Computed values

Formula & Symmetry & Case & Method & Remark & Highest zone-center phonon [cm-1] \\
\hline
Cs2PbF6 & P-3m1 & at 4.5 GPa & r2SCAN meta-GGA & without LO-TO splitting & 524 \\